Simulation summary

## KScPb2O6 in Amm2, No. 38
r²SCAN results
remark: doubtful
density of states within about 0.2 eV of the Fermi level: 0.037 states/eV per atom

## YRu2Si2 in I4/mmm
vdW-DF2 results
density of states within about 0.2 eV of the Fermi level: 0.481 states/eV per atom

## tantalum(III) nitride in P6_3/mmc, No. 194, on the lattice of MoN
PBEsol results
density of states within about 0.2 eV of the Fermi level: 0.270 states/eV per atom

## Co3NiSi4 in R3, No. 146
SCAN results
density of states within about 0.2 eV of the Fermi level: 0.385 states/eV per atom

## Hf2Nb3CN4 in Cm, No. 8
optB88-vdW results
density of states within about 0.2 eV of the Fermi level: 0.370 states/eV per atom

## CdIn2GeO6 in P-6m2, No. 187, on the lattice of CuIn2GeO6
AM05 results
density of states within about 0.2 eV of the Fermi level: 0.071 states/eV per atom

## Ga3As2Sb in P3m1, No. 156, on the lattice of In3As2Sb
PBEsol results
density of states within about 0.2 eV of the Fermi level: 0.069 states/eV per atom
shear modulus (Hill average): 25.25 GPa
Young's modulus (Hill average): 52.23 GPa
elastic constant C11: 53.02 GPa
elastic constant C12: 3.53 GPa
elastic constant C13: -0.58 GPa

## CdPbAs2 in P-4m2, at 2 GPa
SCAN results
remark: doubtful
density of states within about 0.2 eV of the Fermi level: 0.120 states/eV per atom

## PdAu in Pm-3m, No. 221
PBEsol results
density of states within about 0.2 eV of the Fermi level: 0.647 states/eV per atom
mean Fermi velocity: 4.707 10⁵ m/s
shear modulus (Hill average): 37.86 GPa
Young's modulus (Hill average): 106.3 GPa
elastic constant C11: 192.5 GPa
elastic constant C12: 181.2 GPa

## Pd2GeSi in Pmn2_1, No. 31
PBEsol results
density of states within about 0.2 eV of the Fermi level: 0.306 states/eV per atom

## L12 ScGa3 in Pm-3m, No. 221
SCAN results
density of states within about 0.2 eV of the Fermi level: 0.411 states/eV per atom
mean Fermi velocity: 6.547 10⁵ m/s

## LuPdIn in P-62m, No. 189, +2% biaxial strain in the (0001) plane, other dimensions held
PBEsol results
density of states within about 0.2 eV of the Fermi level: 0.642 states/eV per atom
mean in-plane stress, positive in tension: 4.396 GPa

## Hf2ZrMoN4 in P3m1, No. 156, +1.2% shear strain between [1-100] and [0001]
PBEsol results
density of states within about 0.2 eV of the Fermi level: 0.396 states/eV per atom
energy relative to the unstrained cell: 0.764 meV/atom
shear stress: 1.820 GPa

## B19 AuCd
PW91 results
density of states within about 0.2 eV of the Fermi level: 0.291 states/eV per atom
mean Fermi velocity: 12.12 10⁵ m/s

## Ti2Nb5 in C2/m, No. 12, +1% biaxial strain in the (001) plane
PBE results
density of states within about 0.2 eV of the Fermi level: 1.603 states/eV per atom
energy relative to the unstrained cell: 2.040 meV/atom
mean in-plane stress, positive in tension: 1.814 GPa

## Ni2NCl in P-4m2, No. 115
revTPSS results
remark: doubtful
density of states within about 0.2 eV of the Fermi level: 0.437 states/eV per atom

## K2HfMoS6 in P4/mmm, No. 123, at 6 GPa
PBE results
remark: doubtful
density of states within about 0.2 eV of the Fermi level: 0.446 states/eV per atom

## Ag5CuGaSn in Pmm2, No. 25, +0.75% uniaxial strain along [100]
PBE results
density of states within about 0.2 eV of the Fermi level: 0.274 states/eV per atom
energy relative to the unstrained cell: 0.258 meV/atom
uniaxial stress, positive in tension: 0.623 GPa

## Ti2SiGe in C2/m, No. 12, +1% biaxial strain in the (001) plane
revPBE results
density of states within about 0.2 eV of the Fermi level: 0.593 states/eV per atom

## RbHg4As3 in P4/mmm, No. 123, on the lattice of CsHg4As3
PBEsol results
remark: doubtful: it relaxed to a cell whose proportions differ from the given one's by over 8%
density of states within about 0.2 eV of the Fermi level: 0.328 states/eV per atom

## Ti3NbB4 in Pm, -3.6% biaxial strain in the (010) plane
PBEsol results
density of states within about 0.2 eV of the Fermi level: 0.459 states/eV per atom

## NaAg2 in Fd-3m, No. 227, at 2.5 GPa
optB88-vdW results
density of states within about 0.2 eV of the Fermi level: 0.272 states/eV per atom

## LuPtSn2 in P4/mmm
WC results
density of states within about 0.2 eV of the Fermi level: 0.452 states/eV per atom
mean Fermi velocity: 7.021 10⁵ m/s

## Ni2NBr in P-4m2, No. 115
PBEsol results
density of states within about 0.2 eV of the Fermi level: 0.707 states/eV per atom

## PtNi3GeSi3 in Pm, No. 6, +1.5% uniaxial strain along [001]
r²SCAN results
density of states within about 0.2 eV of the Fermi level: 0.322 states/eV per atom
energy relative to the unstrained cell: 1.560 meV/atom
uniaxial stress, positive in tension: 2.344 GPa

## NiAg in R-3m, No. 166, on the lattice of NiCu
PBE results
remark: doubtful
density of states within about 0.2 eV of the Fermi level: 0.764 states/eV per atom
spin polarisation near the Fermi level: -18.22 %

## Hg3ZnTe4 in Cmmm, No. 65
PBEsol results
density of states within about 0.2 eV of the Fermi level: 0.502 states/eV per atom

## Nb2PAs in P-6m2, No. 187
RPBE results
density of states within about 0.2 eV of the Fermi level: 0.413 states/eV per atom
mean Fermi velocity: 3.040 10⁵ m/s

## In2GaAlSe6 in R3, +3% uniaxial strain along [0001], other dimensions held
PBE results
remark: doubtful
density of states within about 0.2 eV of the Fermi level: 0.024 states/eV per atom

## SbGa2BN4 in Cm, No. 8, at 5 GPa
PBE results
density of states within about 0.2 eV of the Fermi level: 0.090 states/eV per atom

## SnReS2Se2 in P-6m2, No. 187
r²SCAN results
density of states within about 0.2 eV of the Fermi level: 0.504 states/eV per atom

## ScHf2Nb in Pmm2, No. 25
rSCAN results
density of states within about 0.2 eV of the Fermi level: 0.802 states/eV per atom
mean Fermi velocity: 3.274 10⁵ m/s